Computed values

DFT-PBEsol run on indium gallium aluminum sulfide (In₂GaAlS₆) (space group No. 187), external pressure of 1.5 GPa (remark: doubtful) finished: hole conductivity effective mass (directional harmonic mean) = 0.789 mₑ